Computed values

At the DFT (r2SCAN) level, orthorhombic ScRuSn₂ in Pbam shows a net magnetization of 0.0 Bohr magnetons per atom.
According to r2SCAN+rVV10, monoclinic LaBi₃O₆ in P2₁ has a volume per atom of 17 Å³ per atom.
At the DFT (r2SCAN) level, tetragonal Mg₄Si in P-42₁c shows a volume per atom of 22 Å³ per atom.
At the DFT (r2SCAN) level, Ni4SeS3 in P-6m2 shows a heat of formation of -0.4 eV per atom.
According to DFT (r2SCAN), hexagonal Y₃VC₂N₂ in P6₃/mmc has a site magnetic moment (max.) of 0.46 μ_B, a magnetisation μ_0M of 0.00 T, a magnitude of the spin polarization at the Fermi level of 0.00 % and an E(lowest non-FM order) − E(FM) of -18 meV per magnetic atom.
According to DFT (r2SCAN), Mg3VO4 in Cmm2 has a bulk modulus K of 172 GPa.
At the r2SCAN+rVV10 level, monoclinic Sn₂(PO₄)F in P2₁/c (NM calculation) shows a density ρ of 4.33 g/cm³ and a cohesive energy E_c of 4.92 eV per atom.
According to r2SCANh, cubic CeSc(BH₄)₆ in Fm-3 has a heat of formation of -0.3 eV per atom.
According to DFT (r2SCAN), orthorhombic Ti₂CuSn in Pmmn has a site magnetic moment (max.) of 0.88 μ_B, a magnetisation μ_0M of 0.00 T, a magnitude of the spin polarization at the Fermi level of 0.00 % and an E(lowest non-FM order) − E(FM) of -16 meV per magnetic atom.
At the r2SCAN+U level, monoclinic Ti₂O₃ in C2/c shows a heat of formation of -3.1 eV per atom. Experimentally, Ti2O3 (R-3c) has a formation enthalpy of -1521.9 kJ/mol.
According to DFT (r2SCAN), V2FeIr in P4/nmm (remark: the magnetic order is undecided) has a net magnetization of 0.0 Bohr magnetons per atom.
According to r2SCAN+rVV10, orthorhombic RhVS₄ in Pnma has a volume per atom of 17 Å³ per atom.
According to r2SCAN+rVV10, CsMoO3F in P4bm has a volume per atom of 17 Å³ per atom.
According to DFT (r2SCAN), a (10-1)-oriented monoclinic Zr₄IrSi₄ surface in C2/m has an E_vac − E_F of 3.7 eV.
According to r2SCAN+rVV10, Ba2MoN2 in R-3 has a net magnetization of 0.0 Bohr magnetons per atom.
At the DFT (r2SCAN) level, trigonal NaFeSe₂ in P3m1 shows a net magnetization of 0.0 Bohr magnetons per atom.